Formula & System & Functional & H–O bond length at the defect [Å] & d(H···O) from the defect H to the closest acceptor it faces [Å] \\
\hline
ferroelectric orthorhombic HfO$_{2}$ & Y–H defect pair ($\mathrm{Y_{Hf}}$–$\mathrm{H_{i}}$), q = 0, point group C1 & PBEsol at r2SCAN's lattice & 0.990 & 1.898 \\
hexagonal La$_{2}$O$_{3}$ & Y–H defect pair ($\mathrm{Y_{La}}$–$\mathrm{H_{i}}$), q = +1, point group C1 & HSE06 at r2SCAN's lattice & 0.973 & 1.944 \\